Calculated properties

crystal, system, functional, E_f [eV]
orthorhombic ruthenium diboride, "neutral native B interstitial (B_i), 24-atom cell, B-rich", r²SCAN, 3.13